Simulation summary

When HfSnO₄ [P4/nbm] is calculated with r2SCAN, the mass density is 9.033 g cm⁻³, the average nearest-neighbour interatomic distance is 2.031 angstrom, the a is 5.141 angstrom, the c is 5.024 angstrom and the average nearest-neighbor distance at the 4-coordinate Sn site is 1.997 angstrom.
When Ga6AlAs3Sb4 [R3m] is calculated with PBE, the ΔHf is -0.21 eV atom⁻¹.
When Hf2WVO8 [Cmmm] (+1% biaxial strain in the (100) plane) is calculated with CHGNet 0.3.0 (machine-learned potential), the strain energy per atom is 2.710 meV atom⁻¹ and the average of the two in-plane principal stresses (tension taken as positive) is 3.561 GPa.
When Li₂SnN₂ [P3̄m1] (+1.5% uniaxial strain along [0001]) is calculated with HSE06@PBE, the calculated band-gap energy is 3.03 eV.